Computed values

| crystal | symmetry | system | theory | result |
|---|---|---|---|---|
| Pt₁₂Ni₃Cu | P4/mmm, #123 | Ag replacing Pt (Ag_Pt) (site 3 of 5), x_Ag = 4.17% | DFT-PBEsol | density of states within about 0.4 eV of the Fermi level 1.315 states/eV per atom; spin polarisation near the Fermi level -18.82 %; largest spin moment on one atom 0.599 μB |
| Lu2Ir2O7 | Fd-3m | P substituting for O (next to 4 Lu), 1 in 28 | GAM | density of states within about 0.4 eV of the Fermi level 0.492 states/eV per atom |
| Mg₁₄CrGa | P6̄m2, #187 | neutral Mg vacancy defect (Vac_Mg) (next to 12 Mg), periodic cell with 32 atoms | DFT (r2SCAN) | density of states within about 0.4 eV of the Fermi level 0.362 states/eV per atom; spin polarisation near the Fermi level -5.26 %; net spin moment of the cell 8.481 μB; largest spin moment on one atom 4.037 μB |
| B11 TiAu | P4/nmm | - | DFT-PBEsol | density of states within about 0.4 eV of the Fermi level 0.586 states/eV per atom |